Relaxed structures from a DFT study of Rh(EtCp)(chd) adsorbed on Rh(100)

They can include metastable forms and reference structures, such as a clean host or a free molecule. Learned potentials proposed many of the starting structures, and made any amorphous part.

A slab (C13H17Rh126), relaxed in rev-vdW-DF2 with the first 75 atoms held:
156
Lattice="13.4753 0 0 0 13.4753 0 0 0 27.5" pbc="T T F"
Rh 0 0 6
Rh 2.695 0 6
Rh 5.39 0 6
Rh 8.085 0 6
Rh 10.78 0 6
Rh 0 2.695 6
Rh 2.695 2.695 6
Rh 5.39 2.695 6
Rh 8.085 2.695 6
Rh 10.78 2.695 6
Rh 0 5.39 6
Rh 2.695 5.39 6
Rh 5.39 5.39 6
Rh 8.085 5.39 6
Rh 10.78 5.39 6
Rh 0 8.085 6
Rh 2.695 8.085 6
Rh 5.39 8.085 6
Rh 8.085 8.085 6
Rh 10.78 8.085 6
Rh 0 10.78 6
Rh 2.695 10.78 6
Rh 5.39 10.78 6
Rh 8.085 10.78 6
Rh 10.78 10.78 6
Rh 1.348 1.348 7.906
Rh 4.043 1.348 7.906
Rh 6.738 1.348 7.906
Rh 9.433 1.348 7.906
Rh 12.128 1.348 7.906
Rh 1.348 4.043 7.906
Rh 4.043 4.043 7.906
Rh 6.738 4.043 7.906
Rh 9.433 4.043 7.906
Rh 12.128 4.043 7.906
Rh 1.348 6.738 7.906
Rh 4.043 6.738 7.906
Rh 6.738 6.738 7.906
Rh 9.433 6.738 7.906
Rh 12.128 6.738 7.906
Rh 1.348 9.433 7.906
Rh 4.043 9.433 7.906
Rh 6.738 9.433 7.906
Rh 9.433 9.433 7.906
Rh 12.128 9.433 7.906
Rh 1.348 12.128 7.906
Rh 4.043 12.128 7.906
Rh 6.738 12.128 7.906
Rh 9.433 12.128 7.906
Rh 12.128 12.128 7.906
Rh 0 0 9.811
Rh 2.695 0 9.811
Rh 5.39 0 9.811
Rh 8.085 0 9.811
Rh 10.78 0 9.811
Rh 0 2.695 9.811
Rh 2.695 2.695 9.811
Rh 5.39 2.695 9.811
Rh 8.085 2.695 9.811
Rh 10.78 2.695 9.811
Rh 0 5.39 9.811
Rh 2.695 5.39 9.811
Rh 5.39 5.39 9.811
Rh 8.085 5.39 9.811
Rh 10.78 5.39 9.811
Rh 0 8.085 9.811
Rh 2.695 8.085 9.811
Rh 5.39 8.085 9.811
Rh 8.085 8.085 9.811
Rh 10.78 8.085 9.811
Rh 0 10.78 9.811
Rh 2.695 10.78 9.811
Rh 5.39 10.78 9.811
Rh 8.085 10.78 9.811
Rh 10.78 10.78 9.811
Rh 1.347 1.347 11.736
Rh 9.431 1.344 11.726
Rh 12.128 1.345 11.727
Rh 4.043 1.351 11.744
Rh 1.344 4.042 11.736
Rh 4.048 4.034 11.727
Rh 6.738 4.046 11.741
Rh 9.433 4.043 11.722
Rh 12.127 4.043 11.725
Rh 1.353 6.732 11.742
Rh 4.043 6.735 11.736
Rh 6.738 6.737 11.735
Rh 9.435 6.743 11.725
Rh 12.131 6.74 11.73
Rh 1.344 9.428 11.728
Rh 4.042 9.432 11.724
Rh 6.741 9.433 11.727
Rh 9.434 9.434 11.733
Rh 12.127 9.433 11.733
Rh 1.343 12.123 11.723
Rh 4.041 12.127 11.723
Rh 6.738 12.133 11.73
Rh 9.433 12.126 11.73
Rh 12.125 12.126 11.731
Rh 6.724 1.364 11.75
Rh 5.391 8.103 13.55
Rh 2.679 13.451 13.546
Rh 8.089 0.002 13.556
Rh 10.779 0.002 13.557
Rh 13.472 -0.001 13.556
Rh 2.69 2.689 13.596
Rh 8.114 2.697 13.552
Rh 10.781 2.695 13.556
Rh 13.456 2.693 13.554
Rh 2.696 5.378 13.599
Rh 5.399 5.397 13.592
Rh 8.111 5.394 13.552
Rh 10.78 5.39 13.556
Rh 13.456 5.387 13.555
Rh 0.002 8.082 13.56
Rh 2.697 8.103 13.556
Rh 8.085 8.085 13.558
Rh 10.781 8.084 13.559
Rh 0.002 10.78 13.558
Rh 2.695 10.778 13.556
Rh 5.39 10.775 13.556
Rh 8.082 10.782 13.558
Rh 10.779 10.781 13.559
Rh 5.388 13.446 13.556
Rh 5.414 2.671 13.686
H 4.661 0.469 15.613
C 3.273 4.641 15.648
C 4.709 5.018 15.627
C 3.178 3.156 15.654
C 4.552 2.62 15.812
C 5.466 3.763 15.81
H 6.529 3.723 16.038
H 2.462 5.307 15.973
H 5.075 6 15.954
H 2.327 2.649 16.127
H 7.013 1.249 16.193
C 4.842 1.252 16.397
C 6.246 1.071 16.965
H 4.08 1.036 17.169
H 6.378 0.041 17.324
Rh 4.221 4.167 17.667
H 6.433 1.756 17.806
H 2.248 5.777 18.843
H 4.203 7.29 18.906
H 6.653 3.955 19.036
H 6.34 6.407 19.006
C 3.235 5.394 19.119
C 5.665 4.389 19.225
C 4.627 3.486 19.612
C 3.302 4.036 19.555
C 4.233 6.428 19.59
H 2.42 3.407 19.69
C 5.657 5.839 19.655
H 4.794 2.423 19.799
H 3.916 6.813 20.577
H 6.074 5.913 20.676

A slab (C13H17Rh126), relaxed in rev-vdW-DF2 with the first 75 atoms held:
156
Lattice="13.4753 0 0 0 13.4753 0 0 0 27.5" pbc="T T F"
Rh 0 0 6
Rh 2.695 0 6
Rh 5.39 0 6
Rh 8.085 0 6
Rh 10.78 0 6
Rh 0 2.695 6
Rh 2.695 2.695 6
Rh 5.39 2.695 6
Rh 8.085 2.695 6
Rh 10.78 2.695 6
Rh 0 5.39 6
Rh 2.695 5.39 6
Rh 5.39 5.39 6
Rh 8.085 5.39 6
Rh 10.78 5.39 6
Rh 0 8.085 6
Rh 2.695 8.085 6
Rh 5.39 8.085 6
Rh 8.085 8.085 6
Rh 10.78 8.085 6
Rh 0 10.78 6
Rh 2.695 10.78 6
Rh 5.39 10.78 6
Rh 8.085 10.78 6
Rh 10.78 10.78 6
Rh 1.348 1.348 7.906
Rh 4.043 1.348 7.906
Rh 6.738 1.348 7.906
Rh 9.433 1.348 7.906
Rh 12.128 1.348 7.906
Rh 1.348 4.043 7.906
Rh 4.043 4.043 7.906
Rh 6.738 4.043 7.906
Rh 9.433 4.043 7.906
Rh 12.128 4.043 7.906
Rh 1.348 6.738 7.906
Rh 4.043 6.738 7.906
Rh 6.738 6.738 7.906
Rh 9.433 6.738 7.906
Rh 12.128 6.738 7.906
Rh 1.348 9.433 7.906
Rh 4.043 9.433 7.906
Rh 6.738 9.433 7.906
Rh 9.433 9.433 7.906
Rh 12.128 9.433 7.906
Rh 1.348 12.128 7.906
Rh 4.043 12.128 7.906
Rh 6.738 12.128 7.906
Rh 9.433 12.128 7.906
Rh 12.128 12.128 7.906
Rh 0 0 9.811
Rh 2.695 0 9.811
Rh 5.39 0 9.811
Rh 8.085 0 9.811
Rh 10.78 0 9.811
Rh 0 2.695 9.811
Rh 2.695 2.695 9.811
Rh 5.39 2.695 9.811
Rh 8.085 2.695 9.811
Rh 10.78 2.695 9.811
Rh 0 5.39 9.811
Rh 2.695 5.39 9.811
Rh 5.39 5.39 9.811
Rh 8.085 5.39 9.811
Rh 10.78 5.39 9.811
Rh 0 8.085 9.811
Rh 2.695 8.085 9.811
Rh 5.39 8.085 9.811
Rh 8.085 8.085 9.811
Rh 10.78 8.085 9.811
Rh 0 10.78 9.811
Rh 2.695 10.78 9.811
Rh 5.39 10.78 9.811
Rh 8.085 10.78 9.811
Rh 10.78 10.78 9.811
Rh 1.344 1.348 11.726
Rh 4.043 1.349 11.723
Rh 6.744 1.344 11.721
Rh 9.435 1.345 11.73
Rh 12.127 1.346 11.731
Rh 6.733 4.048 11.739
Rh 9.433 4.04 11.726
Rh 12.128 4.039 11.726
Rh 1.358 4.053 11.745
Rh 1.345 6.736 11.737
Rh 4.04 6.727 11.729
Rh 6.738 6.733 11.737
Rh 9.433 6.738 11.725
Rh 12.126 6.739 11.723
Rh 1.347 9.431 11.739
Rh 4.042 9.434 11.733
Rh 6.737 9.43 11.74
Rh 9.431 9.435 11.729
Rh 12.127 9.436 11.728
Rh 1.345 12.126 11.729
Rh 4.042 12.128 11.724
Rh 6.741 12.124 11.728
Rh 9.434 12.128 11.733
Rh 12.127 12.128 11.733
Rh 4.045 4.05 11.752
Rh 5.409 2.664 13.544
Rh 0.003 0.001 13.558
Rh 8.083 0 13.558
Rh 10.78 0 13.559
Rh 2.688 2.669 13.556
Rh 8.09 2.695 13.554
Rh 10.78 2.696 13.557
Rh 13.471 2.695 13.558
Rh 2.654 5.387 13.638
Rh 5.413 5.386 13.625
Rh 8.108 5.39 13.554
Rh 10.779 5.389 13.556
Rh 13.446 5.391 13.552
Rh 2.696 8.078 13.589
Rh 5.384 8.068 13.591
Rh 8.102 8.084 13.556
Rh 10.779 8.085 13.557
Rh 13.453 8.086 13.555
Rh 0.001 10.779 13.559
Rh 2.696 10.797 13.552
Rh 5.389 10.796 13.554
Rh 8.084 10.779 13.559
Rh 10.78 10.779 13.559
Rh 2.696 13.473 13.555
Rh 5.391 13.472 13.554
H 3.269 3.266 15.575
C 4.789 7.515 15.602
C 3.307 7.632 15.629
C 5.105 6.079 15.813
C 2.769 6.272 15.849
H 5.729 3.146 15.968
C 3.862 5.316 15.956
H 5.428 8.305 16.025
H 2.804 8.529 16.015
H 6.091 5.712 16.107
H 1.729 6.054 16.095
C 3.722 3.877 16.402
C 5.024 3.208 16.822
H 4.834 2.18 17.16
H 2.974 3.837 17.212
H 5.529 3.76 17.629
Rh 3.978 6.739 17.723
H 1.508 6.769 19.043
H 6.164 5.79 19.2
C 2.551 6.574 19.314
C 5.115 6.036 19.399
H 3.025 8.743 19.449
H 2.282 4.464 19.531
C 4.797 7.425 19.532
C 3.393 7.716 19.492
H 5.546 8.219 19.528
H 4.539 3.993 19.716
C 4.317 4.984 20.138
C 2.808 5.279 20.051
H 2.351 5.337 21.056
H 4.657 4.95 21.189

A slab (C13H17Rh126), relaxed in rev-vdW-DF2 with the first 75 atoms held:
156
Lattice="13.4753 0 0 0 13.4753 0 0 0 27.5" pbc="T T F"
Rh 0 0 6
Rh 2.695 0 6
Rh 5.39 0 6
Rh 8.085 0 6
Rh 10.78 0 6
Rh 0 2.695 6
Rh 2.695 2.695 6
Rh 5.39 2.695 6
Rh 8.085 2.695 6
Rh 10.78 2.695 6
Rh 0 5.39 6
Rh 2.695 5.39 6
Rh 5.39 5.39 6
Rh 8.085 5.39 6
Rh 10.78 5.39 6
Rh 0 8.085 6
Rh 2.695 8.085 6
Rh 5.39 8.085 6
Rh 8.085 8.085 6
Rh 10.78 8.085 6
Rh 0 10.78 6
Rh 2.695 10.78 6
Rh 5.39 10.78 6
Rh 8.085 10.78 6
Rh 10.78 10.78 6
Rh 1.348 1.348 7.906
Rh 4.043 1.348 7.906
Rh 6.738 1.348 7.906
Rh 9.433 1.348 7.906
Rh 12.128 1.348 7.906
Rh 1.348 4.043 7.906
Rh 4.043 4.043 7.906
Rh 6.738 4.043 7.906
Rh 9.433 4.043 7.906
Rh 12.128 4.043 7.906
Rh 1.348 6.738 7.906
Rh 4.043 6.738 7.906
Rh 6.738 6.738 7.906
Rh 9.433 6.738 7.906
Rh 12.128 6.738 7.906
Rh 1.348 9.433 7.906
Rh 4.043 9.433 7.906
Rh 6.738 9.433 7.906
Rh 9.433 9.433 7.906
Rh 12.128 9.433 7.906
Rh 1.348 12.128 7.906
Rh 4.043 12.128 7.906
Rh 6.738 12.128 7.906
Rh 9.433 12.128 7.906
Rh 12.128 12.128 7.906
Rh 0 0 9.811
Rh 2.695 0 9.811
Rh 5.39 0 9.811
Rh 8.085 0 9.811
Rh 10.78 0 9.811
Rh 0 2.695 9.811
Rh 2.695 2.695 9.811
Rh 5.39 2.695 9.811
Rh 8.085 2.695 9.811
Rh 10.78 2.695 9.811
Rh 0 5.39 9.811
Rh 2.695 5.39 9.811
Rh 5.39 5.39 9.811
Rh 8.085 5.39 9.811
Rh 10.78 5.39 9.811
Rh 0 8.085 9.811
Rh 2.695 8.085 9.811
Rh 5.39 8.085 9.811
Rh 8.085 8.085 9.811
Rh 10.78 8.085 9.811
Rh 0 10.78 9.811
Rh 2.695 10.78 9.811
Rh 5.39 10.78 9.811
Rh 8.085 10.78 9.811
Rh 10.78 10.78 9.811
Rh 1.353 1.342 11.742
Rh 6.738 1.348 11.736
Rh 4.043 1.351 11.736
Rh 9.437 1.353 11.723
Rh 12.132 1.351 11.728
Rh 1.345 4.04 11.73
Rh 4.043 4.043 11.725
Rh 6.74 4.043 11.727
Rh 9.435 4.045 11.731
Rh 12.128 4.043 11.733
Rh 1.342 6.735 11.725
Rh 4.042 6.737 11.722
Rh 6.741 6.74 11.726
Rh 9.434 6.737 11.73
Rh 12.127 6.736 11.733
Rh 1.347 9.431 11.735
Rh 4.039 9.432 11.741
Rh 9.428 9.433 11.729
Rh 12.128 9.429 11.727
Rh 1.35 12.127 11.736
Rh 4.052 12.122 11.727
Rh 6.734 12.128 11.745
Rh 9.434 12.13 11.722
Rh 12.129 12.129 11.724
Rh 6.721 9.447 11.751
Rh 8.11 0.016 13.546
Rh 13.457 10.78 13.55
Rh 5.394 0.005 13.597
Rh 10.783 0 13.556
Rh 0.003 2.693 13.56
Rh 2.698 2.714 13.555
Rh 5.392 2.715 13.554
Rh 8.086 2.699 13.556
Rh 10.781 2.693 13.558
Rh 0.002 5.39 13.559
Rh 2.695 5.39 13.556
Rh 5.391 5.389 13.556
Rh 8.083 5.391 13.557
Rh 10.78 5.391 13.559
Rh 0 8.085 13.558
Rh 2.691 8.059 13.552
Rh 5.388 8.056 13.552
Rh 8.083 8.082 13.556
Rh 10.778 8.089 13.558
Rh 2.688 10.771 13.589
Rh 8.115 10.783 13.555
Rh 10.786 10.781 13.556
Rh 2.708 13.472 13.599
Rh 13.458 13.474 13.556
Rh 5.415 10.755 13.689
C 3.077 11.44 15.624
H 7.622 11.555 15.608
C 3.433 12.882 15.646
C 4.917 12.999 15.653
C 4.344 10.702 15.809
C 5.471 11.635 15.818
H 2.755 0.207 15.975
H 4.399 9.639 16.041
H 2.102 11.059 15.956
H 5.408 0.383 16.128
H 6.879 9.195 16.204
C 6.846 11.366 16.397
C 7.051 9.968 16.971
H 7.053 12.135 17.165
H 8.085 9.853 17.324
Rh 3.913 11.935 17.667
H 6.374 9.775 17.817
H 2.135 0.302 18.81
H 0.794 11.698 18.873
H 1.848 9.643 19.021
H 4.315 9.541 19.063
C 2.596 12.827 19.101
C 3.8 10.491 19.238
C 3.952 12.878 19.548
C 4.61 11.605 19.62
C 1.644 11.75 19.57
H 4.503 0.336 19.679
C 2.352 10.383 19.661
H 5.682 11.529 19.814
H 1.219 12.045 20.547
H 2.307 9.978 20.689

A slab (C13H17Rh126), relaxed in rev-vdW-DF2 with the first 75 atoms held:
156
Lattice="13.4753 0 0 0 13.4753 0 0 0 27.5" pbc="T T F"
Rh 0 0 6
Rh 2.695 0 6
Rh 5.39 0 6
Rh 8.085 0 6
Rh 10.78 0 6
Rh 0 2.695 6
Rh 2.695 2.695 6
Rh 5.39 2.695 6
Rh 8.085 2.695 6
Rh 10.78 2.695 6
Rh 0 5.39 6
Rh 2.695 5.39 6
Rh 5.39 5.39 6
Rh 8.085 5.39 6
Rh 10.78 5.39 6
Rh 0 8.085 6
Rh 2.695 8.085 6
Rh 5.39 8.085 6
Rh 8.085 8.085 6
Rh 10.78 8.085 6
Rh 0 10.78 6
Rh 2.695 10.78 6
Rh 5.39 10.78 6
Rh 8.085 10.78 6
Rh 10.78 10.78 6
Rh 1.348 1.348 7.906
Rh 4.043 1.348 7.906
Rh 6.738 1.348 7.906
Rh 9.433 1.348 7.906
Rh 12.128 1.348 7.906
Rh 1.348 4.043 7.906
Rh 4.043 4.043 7.906
Rh 6.738 4.043 7.906
Rh 9.433 4.043 7.906
Rh 12.128 4.043 7.906
Rh 1.348 6.738 7.906
Rh 4.043 6.738 7.906
Rh 6.738 6.738 7.906
Rh 9.433 6.738 7.906
Rh 12.128 6.738 7.906
Rh 1.348 9.433 7.906
Rh 4.043 9.433 7.906
Rh 6.738 9.433 7.906
Rh 9.433 9.433 7.906
Rh 12.128 9.433 7.906
Rh 1.348 12.128 7.906
Rh 4.043 12.128 7.906
Rh 6.738 12.128 7.906
Rh 9.433 12.128 7.906
Rh 12.128 12.128 7.906
Rh 0 0 9.811
Rh 2.695 0 9.811
Rh 5.39 0 9.811
Rh 8.085 0 9.811
Rh 10.78 0 9.811
Rh 0 2.695 9.811
Rh 2.695 2.695 9.811
Rh 5.39 2.695 9.811
Rh 8.085 2.695 9.811
Rh 10.78 2.695 9.811
Rh 0 5.39 9.811
Rh 2.695 5.39 9.811
Rh 5.39 5.39 9.811
Rh 8.085 5.39 9.811
Rh 10.78 5.39 9.811
Rh 0 8.085 9.811
Rh 2.695 8.085 9.811
Rh 5.39 8.085 9.811
Rh 8.085 8.085 9.811
Rh 10.78 8.085 9.811
Rh 0 10.78 9.811
Rh 2.695 10.78 9.811
Rh 5.39 10.78 9.811
Rh 8.085 10.78 9.811
Rh 10.78 10.78 9.811
Rh 1.344 1.349 11.726
Rh 4.043 1.349 11.723
Rh 6.743 1.344 11.722
Rh 9.435 1.345 11.731
Rh 12.127 1.346 11.731
Rh 6.733 4.047 11.739
Rh 9.432 4.04 11.727
Rh 12.128 4.039 11.726
Rh 1.359 4.055 11.745
Rh 1.345 6.737 11.737
Rh 4.04 6.727 11.729
Rh 6.739 6.733 11.737
Rh 9.433 6.738 11.725
Rh 12.126 6.739 11.723
Rh 1.347 9.431 11.738
Rh 4.042 9.434 11.734
Rh 6.737 9.431 11.74
Rh 9.431 9.435 11.729
Rh 12.127 9.437 11.727
Rh 1.345 12.126 11.729
Rh 4.043 12.128 11.724
Rh 6.741 12.124 11.728
Rh 9.434 12.128 11.733
Rh 12.127 12.129 11.733
Rh 4.045 4.049 11.752
Rh 5.408 2.664 13.546
Rh 0.003 0.001 13.558
Rh 8.083 0 13.558
Rh 10.78 0 13.559
Rh 2.687 2.669 13.555
Rh 8.089 2.695 13.555
Rh 10.78 2.696 13.557
Rh 13.471 2.695 13.557
Rh 2.655 5.386 13.645
Rh 5.41 5.386 13.623
Rh 8.108 5.39 13.555
Rh 10.779 5.389 13.556
Rh 13.446 5.392 13.552
Rh 2.695 8.082 13.589
Rh 5.383 8.068 13.591
Rh 8.102 8.084 13.556
Rh 10.779 8.086 13.557
Rh 13.451 8.086 13.554
Rh 0.001 10.779 13.559
Rh 2.696 10.798 13.551
Rh 5.389 10.796 13.554
Rh 8.084 10.779 13.559
Rh 10.78 10.778 13.559
Rh 2.696 13.473 13.555
Rh 5.39 13.471 13.554
H 3.161 3.273 15.565
C 4.8 7.484 15.594
C 3.322 7.644 15.636
C 5.071 6.036 15.794
C 2.738 6.3 15.831
C 3.802 5.313 15.941
H 5.615 3.105 15.997
H 5.463 8.246 16.031
H 2.84 8.56 16.004
H 6.038 5.644 16.118
H 1.691 6.116 16.075
C 3.618 3.88 16.394
C 4.893 3.177 16.836
H 4.669 2.15 17.158
H 2.854 3.863 17.19
H 5.392 3.706 17.661
Rh 3.933 6.741 17.715
H 1.469 7.284 18.915
C 2.435 6.878 19.235
H 5.813 5.369 19.291
H 1.716 4.873 19.419
C 4.827 5.822 19.435
H 3.339 8.902 19.414
C 3.485 7.822 19.465
C 4.793 7.246 19.569
H 5.689 7.868 19.611
H 3.822 3.942 19.655
C 2.382 5.556 19.967
C 3.791 4.946 20.105
H 1.912 5.707 20.956
H 4.065 4.81 21.167
